Calculated properties

Q: What does r2SCAN+rVV10 give for the reaction ZrCp(NMe2)3 → C11H22N3Zr* + H* (by C-H scission; ZrCp(NMe2)3 = (cyclopentadienyl)tris(dimethylamido)zirconium) at a full inhibitor layer of (dimethylamino)trimethylsilane (bound by SiMe3(NMe2) → SiC5H14N* + ½ H2; 2.0 per nm²) on bare tungsten(110) (1.48 nm² cell)?
A: The atoms-in-molecules (AIM) charge of the reacting W atom at the transition state is 0.13 e, the atoms-in-molecules (AIM) charge of the reacting C atom at the transition state is 0.33 e and the atoms-in-molecules (AIM) charge of the reacting H atom at the transition state is -0.31 e.